Calculated properties

1. otherwise H-covered Si(111), reaction SbH3(g) → SbH2* + H* (dissociative adsorption) at two neighbouring top atoms (bare Si and bare Si), 1.15 nm² cell: RPBE//r2SCAN+rVV10 (remark: not checked against measurements) adsorption energy before reaction (negative if bound) -0.33 eV, reaction energy (from the separated reactants to the product) -2.36 eV